First-principles data

With PBEsol (partly with r2SCAN force constants) + T-matrix, we obtain for Ti at the C position (Ti_C) in 4H-silicon carbide (4H structure, Ti relaxed to an interstitial-like position next to the vacant hexagonal carbon site, defect charge +2) (remark: not checked against measurements; the defect's scattering is probably a little low; a weak resonance can come from the cell's size; from a small supercell, whose images affect the defect strongly) a phonon frequency at the scattering resonance of 4.5 THz.